crystal  symmetry  experiment  method  result
Heusler ScAu2In  -  ScAu2In (CsCl type, Pm-3m): superconducting temperature = 3.02 K  isotropic Eliashberg theory in r2SCAN  isotropic Migdal–Eliashberg critical temperature 1.4 K
Ti(SeO3)2  P2_1/c  -  DFT-HSE06  calculated Eg^dir 4.04 eV; calculated Eg^SOC 4.03 eV